orthorhombic F2S2SbSc (space group Pmn2_1, #31) by HSE06+D3(BJ) → softest optical mode frequency at q = 0 (negative if unstable) 35.53 cm⁻¹
orthorhombic Cr3Nb (space group Immm, #71) by HSE12s → density of states within about 0.2 eV of the Fermi energy 0.521 states/eV per atom, average v_F 5.494 10⁵ m/s
tetragonal Hf2O8TaY (space group I-4m2, #119), in the YGe2TaO8 lattice by DFT-PBEsol → softest optical mode frequency at q = 0 (negative if unstable) -156.8 cm⁻¹, mean high-frequency relative permittivity 4.879, static refractive index n(0) averaged over directions 2.209, birefringence (n_e − n_o) 0.117
orthorhombic B4Ta2W (space group Immm, #71) by HISS → density of states within about 0.2 eV of the Fermi energy 0.240 states/eV per atom